Compound, Space group, Case, Theory, Remark, Net moment [μB per atom]
VZn8, I4/mmm, -, MS-B86bl, -, 0.19
MnNSiY, -, "(100)-oriented film, film thickness ~7 Å, plane indexed on the ordered lattice", DFT-LDA, -, 0.45
cubic neptunium monosulfide (NpS), "Fm-3m, No. 225", "(001) facet, 10.8 Å thick layer", GGA-PBEsol, -, 2.04
monoclinic Ni2Pt, "C2/m, No. 12", "(100) facet, 11.6 Å thick layer", r²SCAN, -, 0.74
monoclinic La2MnNiO6, -, "(010) facet, 10.8 Å thick layer", GGA-PBEsol, -, 0.50
PuCoC2, Amm2, "(010) surface, 6.7 Å film", r²SCAN, doubtful, 1.19
hexagonal Co5Ge3, "P63/mcm, No. 193", "(10-11) facet, 9.3 Å thick layer", GGA-PBEsol, -, 0.52
orthorhombic Ga2IrV3Zr2, "Imm2, No. 44", -, HSEsol, -, 0.76
orthorhombic GeMn2SiSr, "Cmcm, No. 63", -, r²SCAN, -, 1.58
tetragonal AlFe2Si, "P4/mmm, No. 123", "(110) facet, 3.9 Å thick layer", GGA-PBEsol, -, 0.85
Mn4Co8Sn3Pb, Pm-3m, -, r²SCAN+rVV10, -, 1.31
TiTaO4, P2/c, "(001) surface, 10.0 Å film", v2-sregTM, -, 0.17
RhCo2, P4/nmm, "(001) surface, 10.4 Å film", optPBE-vdW, -, 1.34
tetragonal GeNi3Rh4, "I4/mmm, No. 139", -, BEEF-vdW, doubtful, 0.20
tetragonal BaCa3Fe2O12Sr2, "P-4, No. 81", -, r²SCAN, doubtful, 0.40
orthorhombic CrIn2O8Te, "Cmmm, No. 65", "(010) facet, 10.3 Å thick layer", MS0, -, 0.17